Simulation summary

Sc₃Ni₃Si (C2/m, #12) by DFT-r2SCAN => mean Bader basin volume (Sc) 11.6 Å³, mean Bader basin volume (Ni) 20.0 Å³, mean Bader basin volume (Si) 17.2 Å³
Sr2ZnF6 (Cmce) by DFT-r2SCAN => hole mass (along c) 4.0 m_e, hole mass (along a) 4.5 m_e
SrAuZn (C2/m, #12) by DFT-r2SCAN => states at the Fermi level 0.50 per eV per atom
Hf₃Fe₂In (P4/mmm, #123) by DFT-r2SCAN => colour CIELAB (L*) 76, colour CIELAB (a*) 0.00, colour CIELAB (b*) -2, colour CIELAB (C*) 2
BaAl₂Se₂S₂ (Cccm, #66) by r²SCAN+rVV10 => shear modulus 21.0 GPa, Young's modulus 52.8 GPa, Poisson ratio 0.26, density 3.63 g/cm³, hydrostatic bulk modulus 35.0 GPa, universal anisotropy index 0.42
TiCoIr₆ (P4/mmm, #123) by DFT-r2SCAN => energy of formation -0.35 eV/atom
Sc₇C₂Sb₃ (Cmmm, #65) by DFT-r2SCAN => log moment slope with log volume 1.14, hydrostatic bulk modulus 81.4 GPa
Mg₂ZnMoN₄ (I4̄2m, #121) by DFT-r2SCAN => electron density of states mass 0.75 m_e, effective density of conduction states at 300 K 1.6e+19 per cm³, distance to the next conduction band 1.16 eV, hole mass 1.3 m_e, hole density of states mass 3.4 m_e, effective density of valence states at 300 K 1.5e+20 per cm³
Yb₃P₆O₆N₈ (P3̄, #147) by DFT-r2SCAN => volume 11.5 Å³/atom
CsRbTc₂O₈ (R3̄m, #166) by r²SCAN + spin-orbit coupling => valence spin splitting 0.00 meV, valence spin splitting coefficient α 0.00 eV Å, conduction spin splitting 0.00 meV, conduction spin splitting coefficient α 0.00 eV Å
Hf₂MoIr (Fm3̄m, #225) by DFT-r2SCAN => shear modulus 88.3 GPa, Young's modulus 231 GPa, Poisson ratio 0.31, density 15.3 g/cm³, hydrostatic bulk modulus 201 GPa, universal anisotropy index 0.16
Ba8RhPt2Au (P2/m) by DFT-r2SCAN => plasma frequency 1.52 eV, rms Fermi velocity 3.35 ×10⁵ m/s, resistivity times mean free path 76.8 ×10⁻¹⁶ Ω m², lowest plasma frequency 1.29 eV, highest plasma frequency 1.67 eV, resistivity times mean free path along best axis 63.1 ×10⁻¹⁶ Ω m²
YMgPt₄Si₂ (Amm2, #38) by DFT-r2SCAN => mean Bader charge (Y) 1.79 e, mean Bader charge (Mg) 1.66 e, mean Bader charge (Pt) -1.29 e, mean Bader charge (Si) 0.85 e
V₃Cr₃Ga₂ (R32, #155) by DFT-r2SCAN => calculated band gap 0.00 eV
La₆IrAg₂ (P2₁/c, #14) by DFT-r2SCAN => net spin moment (with spin-orbit coupling) 1.08 μB per formula unit
LiBa₄Pu₃O₁₂ (C2/m, #12) by r²SCAN+U => mean Bader charge (Li) 0.93 e, mean Bader charge (Ba) 1.60 e, mean Bader charge (Pu) 2.51 e, mean Bader charge (O) -1.24 e
Sr₃VO₆ (Cmc2₁, #36) by DFT-r2SCAN => field gradient Vzz (V) -3.07 ×10²¹ V/m², field gradient's asymmetry (V) 0.10, quadrupole coupling size (V) 3.86 MHz, highest NQR line (V) 0.827 MHz
VPt₆Al (P4/mmm, #123) by DFT-r2SCAN => resistivity times mean free path along worst axis 22.8 ×10⁻¹⁶ Ω m²
Ti₄GaSbN₂ (P6̄m2, #187) by DFT-r2SCAN => permittivity at 633 nm (ε1) -0.18, permittivity at 633 nm (ε2) 21
Pt2Al3 (P-3m1) by DFT-r2SCAN => resistivity times mean free path along worst axis 28.7 ×10⁻¹⁶ Ω m²
Rb3Hg4F12 (Im-3) by DFT-r2SCAN => unscreened plasma energy of free electrons 1.95 eV, lowest plasmon 1.28 eV, width of clear window above plasmon 3.01 eV, sunlight absorbed by an opaque piece 78 %, daylight through a 10 nm film 98 %, mean interband ε2 from 800 to 2500 nm 0.20
HfZr₂Ni₂Rh₂As₄ (Pm, #6) by DFT-r2SCAN => plasma frequency 2.02 eV, rms Fermi velocity 1.90 ×10⁵ m/s, resistivity times mean free path 25.1 ×10⁻¹⁶ Ω m², lowest plasma frequency 1.39 eV, highest plasma frequency 2.45 eV, resistivity times mean free path along best axis 18.5 ×10⁻¹⁶ Ω m²
WNi₅Zn₄ (P4/mmm, #123) by DFT-r2SCAN => unscreened plasma energy of free electrons 4.97 eV, least unscreened plasma energy over polarisations 4.89 eV, lowest plasmon 14.02 eV, plasmonic quality −ε1/ε2 at 633 nm 0.36, sunlight absorbed by an opaque piece 36 %, daylight through a 10 nm film 27 %
PdPt2Bi2 (R-3m) by DFT-r2SCAN => volume 21.4 Å³/atom
CaRuRh₂Ga₄ (R3̄m, #166) by DFT-r2SCAN => bulk modulus 103 GPa
Ti₆ZnGa₂ (C2/m, #12) by DFT-r2SCAN => permittivity at 633 nm (ε1) 4.2, permittivity at 633 nm (ε2) 25
Bi₂SbTe₃ (P3̄m1, #164) by r²SCAN+rVV10 => colour CIELAB (L*) 88, colour CIELAB (a*) -1, colour CIELAB (b*) -3, colour CIELAB (C*) 3
CaCoZn (Cm) by DFT-r2SCAN => mean Bader charge (Ca) 1.28 e, mean Bader charge (Co) -0.70 e, mean Bader charge (Zn) -0.57 e
TiW₂ (P3̄m1, #164) by DFT-r2SCAN => energy of formation -0.06 eV/atom
ScHf3Pt4 (Pm) by DFT-r2SCAN => nearest neighbours (Hf–Pt) 2.70 Å, nearest neighbours (Sc–Pt) 2.73 Å
Mg4TiZn5 (P4/mmm) by DFT-r2SCAN => energy of formation -0.10 eV/atom
BaPt₂Au (R3̄m, #166) by DFT-r2SCAN => states at the Fermi level per eV per atom of its element (Ba 5d) 0.18, states at the Fermi level per eV per atom of its element (Pt 5d) 0.59, states at the Fermi level per eV per atom of its element (Au 5d) 0.24